First-principles data

r2SCAN+rVV10 run on free-standing Hf₀.₅Zr₀.₅O₂ slab (parent phase: tetragonal P42/nmc, orientation: (001), cation layers: 6), indexing cell: 3.6 × 3.6 × 5.2 Å, cation order: alternating Hf/Zr planes, biaxial strain: +1.5%, adsorbates: none (remark: not checked against measurements) finished: in-plane stress along the 5.14 Å cell edge in the bulk crystal at the same strain (tensile positive) = 8.76 GPa, in-plane stress σ orthogonal to the 5.14 Å cell vector (bulk reference at the same strain, + tensile, − compressive) = 8.74 GPa, absolute in-plane shear stress of the equally strained bulk along the 5.14 Å lattice vector = 0.03 GPa